A C atom (bonded to 3 H and N; one of 4 alike) of intact adsorbed W(NtBu)2(NMe2)2 on amorphous Al2O3 bearing 7.2 OH groups per square nanometer (at a coverage of 0.45/nm²) was studied in r²SCAN ΔSCF on r²SCAN+rVV10 geometries (remark: not checked against measurements; one small patch, and a learned potential made the glass; the surface is metastable, as it has a lower form; at best metastable, as a reacted form is lower), where its shift in C 1s binding energy relative to C bonded to 3 H and N in gaseous BTBMW equals -0.87 eV, its initial-state part of the C 1s shift (relative to C bonded to 3 H and N in gaseous W(NtBu)2(NMe2)2) equals 0.06 eV and its final-state (screening) part of the C 1s shift (relative to C bonded to 3 H and N in gaseous W(NtBu)2(NMe2)2) equals -0.93 eV. A C atom (bonded to H, 2 C and Y; one of 12 alike) of intact adsorbed Y(EtCp)3 on low-cristobalite SiO2 (101) facet terminated by single silanols at 4.9/nm² (at a coverage of 0.61/nm²) was studied in HSE06 ΔSCF on r²SCAN+rVV10 geometries (remark: not checked against measurements), where its core-level C 1s binding-energy shift (relative to C bonded to H, 2 C and Y in gaseous Y(EtCp)3, a mean over 12 such atoms) equals -0.42 eV. A C atom (bonded to 3 H and N; one of 8 alike) of intact adsorbed Hf(NMe2)4 on Pd(111) (clean surface) (at a coverage of 0.95/nm²) was studied in r²SCAN ΔSCF on r²SCAN+rVV10 geometries (remark: not checked against measurements), where its core-level C 1s binding-energy shift (relative to C bonded to 3 H and N in gaseous Hf(NMe2)4, a mean over 8 such atoms, after adding the adsorbate-free surface's work function) equals -0.83 eV, its initial-state part of the C 1s shift (relative to C bonded to 3 H and N in gaseous Hf(NMe2)4, a mean over 8 such atoms, after adding the adsorbate-free surface's work function) equals 1.48 eV and its final-state (screening) part of the C 1s shift (relative to C bonded to 3 H and N in gaseous Hf(NMe2)4, a mean over 8 such atoms, after adding the adsorbate-free surface's work function) equals -2.31 eV. A C atom (bonded to 2 H, N and C; one of 4 alike) of intact adsorbed Hf(NEtMe)4 on Mo(110) (clean surface) (at a coverage of 0.65/nm²) was studied in RPBE ΔSCF on r²SCAN+rVV10 geometries (remark: not checked against measurements), where its core-level C 1s binding-energy shift (relative to C bonded to 2 H, N and C in gaseous Hf(NEtMe)4, after adding the adsorbate-free surface's work function) equals -0.72 eV. A C atom (in C2H5Zn; bonded to 2 H, C and Zn) of reacted ZnEt2 (split into C2H5Zn (on Ge and O) and C2H5 (on Si)) on Si0.5Ge0.5(100) with Si–OH and Ge–H on every dimer, alternating sides along the dimer row (at a coverage of 0.82/nm²) was studied in r²SCAN ΔSCF on r²SCAN+rVV10 geometries (remark: not checked against measurements; one random arrangement of the alloy; other products may be lower), where its core-level C 1s binding-energy shift relative to C bonded to 2 H, C and Zn in gaseous ZnEt2 equals -1.17 eV, its initial-state part of the C 1s binding-energy shift relative to C bonded to 2 H, C and Zn in gaseous diethylzinc equals 0.25 eV and its final-state (screening) part of the C 1s shift (relative to C bonded to 2 H, C and Zn in gaseous ZnEt2) equals -1.42 eV. A C atom (bonded to 3 H and Si; one of 3 alike) of intact adsorbed SiMe3(OMe) on hydroxylated monoclinic HfO2(-111), with 2.3 terminal OH and 2.3 bridging OH per nm² (coverage 0.76 per nm²) was studied in r²SCAN ΔSCF on r²SCAN+rVV10 geometries (remark: not checked against measurements; at best metastable, as a reacted form is lower), where its C 1s binding energy shift with respect to C bonded to 3 H and Si in gaseous methoxytrimethylsilane equals 0.05 eV. Within r²SCAN ΔSCF on r²SCAN+rVV10 geometries, a C atom (bonded to 3 H and C; C-C 1.51 Å; one of 2 alike) of intact adsorbed Ir(acac)3 on Ir(111) (clean surface) (at a coverage of 0.63/nm²) (remark: not checked against measurements) is found to have a core-level C 1s binding-energy shift (relative to C bonded to 3 H and C in gaseous Ir(acac)3, after adding the adsorbate-free surface's work function) of -0.73 eV, an initial-state part of the C 1s shift (relative to C bonded to 3 H and C in gaseous Ir(acac)3, after adding the adsorbate-free surface's work function) of 1.19 eV and a final-state (screening) part of the C 1s shift (relative to C bonded to 3 H and C in gaseous Ir(acac)3, after adding the adsorbate-free surface's work function) of -1.92 eV. Within r²SCAN ΔSCF on r²SCAN+rVV10 geometries, a C atom (in C2H6N; bonded to 3 H and N; one of 2 alike) of reacted SiH(NMe2)3 (split into C4H13N2Si (on Ga and N) and C2H6N (on Ga)) on bare GaN(10-10) (coverage 1.01 per nm²) (remark: not checked against measurements; other products may be lower) is found to have a C 1s CLS (ref.: C bonded to 3 H and N in SiH(NMe2)3 gas) of -0.99 eV, an initial-state term of the carbon 1s core-level shift (CLS), taking carbon bonded to 3 H and N in an isolated SiH[N(CH₃)₂]₃ molecule as zero of 0.50 eV and a relaxation contribution to the C 1s BE shift relative to C bonded to 3 H and N in the free SiH(NMe2)3 molecule of -1.49 eV. Within r²SCAN ΔSCF on r²SCAN+rVV10 geometries, a C atom (bonded to 3 H and O; one of 4 alike) of intact adsorbed Ti(OMe)4 on bare Rh(111) (coverage 1.01 per nm²) (remark: not checked against measurements) is found to have a core-level C 1s binding-energy shift (relative to C bonded to 3 H and O in gaseous Ti(OMe)4, after adding the adsorbate-free surface's work function) of -1.35 eV, an initial-state part of the C 1s shift (relative to C bonded to 3 H and O in gaseous Ti(OMe)4, after adding the adsorbate-free surface's work function) of 0.92 eV and a final-state (screening) part of the C 1s shift (relative to C bonded to 3 H and O in gaseous Ti(OMe)4, after adding the adsorbate-free surface's work function) of -2.27 eV. A C atom (in C4F5; bonded to F and 2 C, and to O of the surface) of reacted hexafluorobutadiene (split into F (on Ga) and C4F5 (on Ga and O)) on clean (010) surface of β-Ga2O3 (at a coverage of 0.73/nm²) was studied in PBEsol ΔSCF on r²SCAN+rVV10 geometries (remark: not checked against measurements; the surface is metastable, as it has a lower form; other products may be lower), where its carbon 1s core-level binding-energy shift relative to carbon bonded to 2 carbon and F in gaseous C4F6 equals 0.13 eV. Within RPBE ΔSCF on r²SCAN+rVV10 geometries, a C atom (bonded to 3 H and C; one of 6 alike) of intact adsorbed SiH2(NHtBu)2 on Ru(0001), with a full layer of H in fcc hollows (coverage 0.63 per nm²) (remark: not checked against measurements; at best metastable, as a reacted form is lower; the hole is probably overscreened in this small cell; a charge-transfer final state, so the main line may lie higher) is found to have a core-level C 1s binding-energy shift (relative to C bonded to 3 H and C in gaseous SiH2(NHtBu)2, after adding the adsorbate-free surface's work function) of -0.23 eV. A C atom (bonded to 3 Si at 1.78 Å; 2.0 Å from the defect's centre; 3.2 Å into the 4H-SiC from the interface at the C face (000-1) of 4H-SiC) at a Si vacancy (charge -3; spin moment 1 μB; 3.8 Å into the 4H-SiC from the interface at the C face (000-1) of 4H-SiC) in a stack of SiO2 on the polar faces of 4H-SiC was studied in HSE06 ΔSCF (remark: atoms' shifts narrowly missed their lab check; one small model of the interface; the mean of any spin-split line), where its ΔBE(C 1s) vs. the interior average of defect-free 4H-SiC equals -3.11 eV.